Q: What does derived from displacements and Berry phases for the dielectric response (r2SCAN+U) give for FeTi6SbO16 [C2/m]?
A: The lowest polar vibration is 71 cm⁻¹.

Task: estimate the derived from displacements and Berry phases for the dielectric response (r2SCAN+U) result for MnTaNbO6 [P21212].
Answer: lowest polar vibration 141 cm⁻¹

Q: What does derived from displacements and Berry phases for the dielectric response (r2SCAN) give for YTiRuO6 [P1]?
A: The lowest polar vibration is 133 cm⁻¹.

Task: estimate the derived from displacements and Berry phases for the dielectric response (r2SCAN+U) result for CoSnTa2O8 [Immm].
Answer: lowest polar vibration 68 cm⁻¹

Q: What does derived from displacements and Berry phases for the dielectric response (r2SCAN+U) give for FeAl2V3O12 [C2/m]?
A: The lowest polar vibration is 153 cm⁻¹.

Task: estimate the derived from displacements and Berry phases for the dielectric response (r2SCAN+U) result for LiFeF4 [P21/c].
Answer: lowest polar vibration 147 cm⁻¹

Task: estimate the derived from displacements and Berry phases for the dielectric response (r2SCAN+U) result for NbWO5 [P4/n].
Answer: lowest polar vibration 201 cm⁻¹

Task: estimate the derived from displacements and Berry phases for the dielectric response (r2SCAN+U) result for CuMgTiO4 [Imma].
Answer: lowest polar vibration 65 cm⁻¹

Task: estimate the derived from displacements and Berry phases for the dielectric response (r2SCAN+U) result for Na6Cu3Ti2GeO12 [P-1].
Answer: lowest polar vibration 105 cm⁻¹

Q: What does derived from displacements and Berry phases for the dielectric response (r2SCAN+U) give for Zr11VO24 [P1]?
A: The lowest polar vibration is 160 cm⁻¹.

Q: What does derived from displacements and Berry phases for the dielectric response (r2SCAN+U) give for SrW2O6 [C2/m]?
A: The lowest polar vibration is 115 cm⁻¹.

Q: What does derived from displacements and Berry phases for the dielectric response (r2SCAN+U) give for CoTiTa2O8 [Cmmm]?
A: The lowest polar vibration is 66 cm⁻¹.

Q: What does derived from displacements and Berry phases for the dielectric response (r2SCAN+U) give for MnTiGeO5 [Pnma]?
A: The lowest polar vibration is 72 cm⁻¹.

Q: What does derived from displacements and Berry phases for the dielectric response (r2SCAN+U) give for Na4Cu2TiSnO8 [P-1]?
A: The lowest polar vibration is 134 cm⁻¹.

Q: What does derived from displacements and Berry phases for the dielectric response (r2SCAN+U) give for MnTiSiO5 [P-1]?
A: The lowest polar vibration is 75 cm⁻¹.

Task: estimate the derived from displacements and Berry phases for the dielectric response (r2SCAN+U) result for Ca4FeAl5Si6O24(OH)2 [Pm].
Answer: lowest polar vibration 66 cm⁻¹